Computed values

* trigonal rubidium nickel indium chloride (RbNiInCl6) (P312, no. 149), (11-20) slab, 12.7 Å thick: SOGGA magnetic moment 0.22 μB/atom
* PdCuZnAl (F$\bar{4}$3m), (110) facet, slab thickness = 6.3 Å: DFT-PBEsol surface energy 1.42 J/m2